Calculated properties

Within PBEsol, Co$_3$Si (space group I4/mmm, tetragonal) is found to have a density of states within about 0.2 eV of the Fermi level of 1.197 states/eV per atom, a mean Fermi velocity of 2.113 10⁵ m/s, a spin polarisation near the Fermi level of -35.57 % and a largest spin moment on one atom of 1.254 μB.
Within LDA, a sheet of Pt3SeS5 (space group Cm) (1 layer) (remark: doubtful) is found to have an electron affinity of 4.62 eV.
Within MS0, neutral Cd on the Te site (Cd$_{Te}$) (next to 4 Cd) in ordered Cd$_{0.75}$Zn$_{0.25}$Se$_{0.5}$Te$_{0.5}$ (space group Pmm2, orthorhombic) (32-atom host supercell, chemical potentials taken from the elemental phases) (remark: doubtful: it includes the strain energy of another functional's geometry) is found to have a formation energy of 2.58 eV.
Sc$_3$Hf$_2$ZrN$_6$ (space group C2/m, monoclinic) was studied in r2SCAN, where its lattice constant a equals 5.537 Å, its lattice constant b equals 9.589 Å and its lattice constant c equals 5.538 Å.